Calculated properties

[r²SCAN on r²SCAN+rVV10 geometries] uncovered (100) face of copper, surface Cu atom (bonded to 8 Cu, and to C of the adsorbate; level with the adsorbate-free surface's top heavy atom; one of 4 alike) beside reacted Mo(CO)6 (split into C5MoO5 (on Cu) and CO (on Cu)), coverage 0.99 per nm² (remark: other products may be lower): net Bader charge of the copper atom in the ground state = 0.12 e, Cu Bader charge (core-hole state, incl. hole charge) = 0.58 e